Simulation summary

- scandium thiophosphate (P21/c, monoclinic): r2SCAN+rVV10 volume per atom 21.8 Å³ per atom
- Ba8Ca3 intermetallic (C2/m, monoclinic): r2SCAN volume per atom 59.4 Å³ per atom
- CaPdAu5 (I-4m2): r2SCAN volume per atom 19.0 Å³ per atom
- PbSc2Se4 (Pnma): r2SCAN+rVV10 volume per atom 24.4 Å³ per atom
- Ca8Au2In (C2/m): r2SCAN volume per atom 32.4 Å³ per atom
- Pd7SnSe2 (I4/mmm): r2SCAN volume per atom 17.0 Å³ per atom
- potassium lithium magnesium bromide (KLiMgBr4) (P21/m, monoclinic): r2SCAN+rVV10 volume per atom 29.4 Å³ per atom
- actinium magnesium manganese sulfide (Ac2MgMnS5) (Cmc21, orthorhombic): r2SCAN volume per atom 23.2 Å³ per atom
- BaIr2Zn intermetallic (R-3m, rhombohedral): r2SCAN volume per atom 24.1 Å³ per atom
- YPt4In4 intermetallic (P63/mmc, hexagonal): r2SCAN volume per atom 20.1 Å³ per atom
- LaCo2Zn intermetallic (R-3m, rhombohedral): r2SCAN volume per atom 19.2 Å³ per atom
- MgHfTa intermetallic (Cmme, orthorhombic): r2SCAN volume per atom 20.5 Å³ per atom